Calculated properties

## clean Pd(110), recoil ejection of Pd from the surface, outermost Pd atom (7 Pd–Pd bonds to the surface) given a recoil energy of 5.061 eV along the outward normal, 0.86 nm² cell, 0 K, single trajectory
r²SCAN molecular dynamics results
E$_{⊥}$(Pd) at t = 196.98 fs: 0.52 eV
E$_{⊥}$(Pd) at t = 250.98 fs: 0.37 eV